Calculated properties

## TiV2O4 in Fd-3m, transition: Néel
HSE06 fit to orders results
θ_CW (HSE06, fit to magnetic configurations): -1301 K

## Mn3V2O8 in Cmce, transition: either
HSE06 fit to orders results
θ_CW (HSE06, fit to magnetic configurations): -152 K